{"compound": "ordered Hf0.5Zr0.5C", "space_group": "R-3m, no. 166", "system": "(0001) plane strained biaxially by -3.6%", "method": "DFT-PBEsol", "atomic volume [Å³/atom]": 11.8}
{"compound": "Zn5CdMg2O8", "space_group": "Cm, no. 8", "system": "(001) plane strained biaxially by -0.5%", "method": "MACE-MPA-0 (machine-learned potential)", "E_strained − E_unstrained [meV/atom]": 0.295, "mean biaxial stress (tension positive) [GPa]": -0.741}
{"compound": "Hf2ZrTiN4", "space_group": "Cmmm", "system": "at 8 GPa", "method": "DFT-PBEsol", "theoretical VBM–CBM gap [eV]": 0.00}
{"compound": "Cd2PCl", "space_group": "R-3m, no. 166", "method": "DFT-PBE", "density ρ [g/cm3]": 5.226, "avg. NN distance rNN [Å]": 2.769, "length of lattice vector a [Å]": 4.047, "c [Å]": 19.57, "⟨dNN⟩ (P site, 6-fold coordination) [Å]": 2.677}
{"compound": "TiSiC2", "space_group": "P3m1, no. 156", "system": "at 6 GPa", "method": "DFT-PBE", "effective mass of electrons [m_0]": 0.92}
{"compound": "TiMoHf2O8", "space_group": "Pmm2, no. 25", "method": "DFT (LDA)", "density ρ [g/cm3]": 8.720, "avg. NN distance rNN [Å]": 2.006, "length of lattice vector a [Å]": 3.459, "lattice parameter b [Å]": 6.955, "c [Å]": 4.977, "⟨dNN⟩ (Mo site, 8-fold coordination) [Å]": 2.124}
{"compound": "ordered W0.5Mo0.5O3", "system": "2D form", "method": "DFT-PBE", "remark": "doubtful", "electron affinity χ [eV]": 6.88}
{"compound": "BaHgF4", "space_group": "R-3m", "method": "DFT-PBEsol", "length of lattice vector a [Å]": 4.189, "c [Å]": 19.98, "density ρ [g/cm3]": 6.790, "avg. NN distance rNN [Å]": 2.446, "minimum first-shell coordination distance d_min of Hg [Å]": 2.348, "distance from Hg to its farthest first-shell neighbor [Å]": 2.510}